We ran HSE06 on PdCu4 (P42/m, No. 84) (geometry optimized at the r²SCAN level) and found that its average Fermi velocity is 10.5 ×10⁵ m/s.

We ran r2SCAN + spin-orbit coupling on Y2BiO2 (I4/mmm, No. 139) (geometry optimized at the r²SCAN level) and found that its average Fermi velocity is 10.5 ×10⁵ m/s.

We ran r²SCAN on HfMo2 (Fd-3m, No. 227) (geometry optimized at the r²SCAN level) and found that its average Fermi velocity is 6.54 ×10⁵ m/s.

When orthorhombic PtGe (relaxed using the r2SCAN functional, b the shortest axis and c the longest) is calculated with HSE06, the average Fermi velocity is 9.11 ×10⁵ m/s.

When Mg2Cu (Fddd, No. 70) (r²SCAN geometry, a < b < c setting) is calculated with r²SCAN, the average Fermi velocity is 9.37 ×10⁵ m/s.

We ran r²SCAN on full-Heusler Ni2HfSn (Fm-3m, No. 225) (geometry optimized at the r²SCAN level) and found that its average Fermi velocity is 4.77 ×10⁵ m/s.

We ran PBEsol on BaAl2Ge2 (I4/mmm, No. 139) (geometry optimized at the r²SCAN level) and found that its average Fermi velocity is 5.66 ×10⁵ m/s.

When Sc5Rh2In4 (Pbam, No. 55) (geometry optimized at the r²SCAN level, axis convention c < a < b) is calculated with PBEsol, the average Fermi velocity is 3.89 ×10⁵ m/s.

We ran HSE06 on TaMo2B2 (P4/mbm) (r2SCAN structure) and found that its average Fermi velocity is 6.17 ×10⁵ m/s.

When LaPt5 (P6/mmm, No. 191) (geometry optimized at the r²SCAN level) is calculated with HSE06, the average Fermi velocity is 6.51 ×10⁵ m/s.

When Pd5ZnSe (P4/mmm, No. 123) (geometry optimized at the r²SCAN level) is calculated with r2SCAN + spin-orbit coupling, the average Fermi velocity is 4.98 ×10⁵ m/s.

When YRe2 (P63/mmc) (r2SCAN structure) is calculated with r²SCAN, the average Fermi velocity is 4.46 ×10⁵ m/s.